When BN [P-6m2] is calculated with optB88-vdW, the N(E) within ~0.2 eV of E_F is 0.227 states/eV per atom, the mean Fermi speed is 8.520 10⁵ m/s and the E − E(P63/mmc) is 2566 meV atom⁻¹.

When Sn₂CGe [P-4m2, No. 115] (at 6 GPa) is calculated with revPBE, the N(E) within ~0.2 eV of E_F is 0.145 states/eV per atom.

When SnPbGe2 [Pmn21] is calculated with GGA-PBE, the N(E) within ~0.2 eV of E_F is 0.129 states/eV per atom.

When GeScGaTe₄ [R3m, No. 160] (at the lattice parameters of GeScSbTe₄) is calculated with LDA, the N(E) within ~0.2 eV of E_F is 0.429 states/eV per atom.